InGa$_2$Sb$_3$ (R3) was studied in MACE-MPA-0 (machine-learned potential), where its lowest optical phonon at the zone centre (negative if imaginary) equals 44.14 cm⁻¹.
Within PBE, CdSnSb$_2$ (R3m) is found to have an elastic constant C13 of 19.90 GPa, an elastic constant C33 of 55.28 GPa and an elastic constant C44 of 11.65 GPa.